Computed values

GGA-PBEsol gives TaCr3VN5 (space group Cm) (+1.2% uniaxial strain along [010]) a largest Ta–ligand distance in the first coordination shell of 2.136 angstrom and a mean lateral strain ε_lat of -0.233 %.